First-principles data

Within SG4, InAuZrTe3 (space group Cmcm) is found to have a density of states N(E) averaged over approximately E_F ± 0.4 eV of 0.244 states/eV per atom.

IrCu7 (space group Fm-3m) was studied in PBEsol, where its density of states N(E) averaged over approximately E_F ± 0.4 eV equals 0.513 states/eV per atom.

Within r²SCAN+D4, a neutral missing gold atom (V_Au) in BaSrAu₄ (space group P6/mmm, #191) (24-atom supercell) is found to have a density of states N(E) averaged over approximately E_F ± 0.4 eV of 0.317 states/eV per atom.

Within r²SCAN-L, substitutional cadmium on the magnesium site (Cd_Mg) (6-fold site) in CaMg₄Rh (space group Pmma, #51) (substituted fraction x = 1/16) is found to have a density of states N(E) averaged over approximately E_F ± 0.4 eV of 0.530 states/eV per atom.

Within LDA, a neutral missing calcium atom (V_Ca) (13-fold site) in Ca₃Mg₄Ge₄ (space group C2/m, #12) (33-atom supercell) is found to have a density of states N(E) averaged over approximately E_F ± 0.4 eV of 0.223 states/eV per atom.

Within r²SCAN, In₂Cu₂BiSb (space group P4̄m2, #115) (remark: doubtful) is found to have a density of states N(E) averaged over approximately E_F ± 0.4 eV of 0.465 states/eV per atom.

Neutral antisite lutetium on the rhodium sublattice (Lu_Rh) in C15 LuRh₂ (space group Fd3̄m, #227) (24-atom supercell) was studied in r²SCAN, where its density of states N(E) averaged over approximately E_F ± 0.4 eV equals 0.746 states/eV per atom.

TaHf₂S₄Te₂ (space group Cm, #8) was studied in optB88-vdW, where its density of states N(E) averaged over approximately E_F ± 0.4 eV equals 0.547 states/eV per atom.

A neutral missing tin atom (V_Sn) (4-fold site) in Pd₆AuSn₁₂ (space group R3̄, #148) (38-atom supercell) was studied in PBEsol, where its density of states N(E) averaged over approximately E_F ± 0.4 eV equals 0.450 states/eV per atom.

Ba₅Ga₂Sb (space group Fmmm, #69) was studied in HSE06, where its density of states N(E) averaged over approximately E_F ± 0.4 eV equals 0.736 states/eV per atom.

Neutral hydrogen at an interstitial site (Hᵢ) in VWIr₂ (space group P4/mmm, #123) (32-atom supercell) was studied in optB88-vdW, where its density of states N(E) averaged over approximately E_F ± 0.4 eV equals 0.753 states/eV per atom.

Within PBEsol, Zr₅Ga₂Sb (space group Fmmm, #69) is found to have a density of states N(E) averaged over approximately E_F ± 0.4 eV of 1.109 states/eV per atom.

Ag substituting for Zn (next to 4 Al and 8 Zn) in Zn3Al (space group P4/mmm) (1 in 24) was studied in LDA, where its density of states N(E) averaged over approximately E_F ± 0.4 eV equals 0.292 states/eV per atom.

Within HSE06, a neutral Ti vacancy in TiRhAl5 (space group P4/mmm) (28-atom cell) is found to have a density of states N(E) averaged over approximately E_F ± 0.4 eV of 0.280 states/eV per atom.

Within r²SCAN+SOC, neutral antisite tin on the tellurium sublattice (Sn_Te) (next to 1 Sn and 2 Zr) in ZrSnTe₄ (space group Imma, #74) (24-atom supercell) is found to have a density of states N(E) averaged over approximately E_F ± 0.4 eV of 0.370 states/eV per atom.

Within r²SCAN, Ca₃AlO (space group Pm3̄m, #221) is found to have a density of states N(E) averaged over approximately E_F ± 0.4 eV of 0.504 states/eV per atom.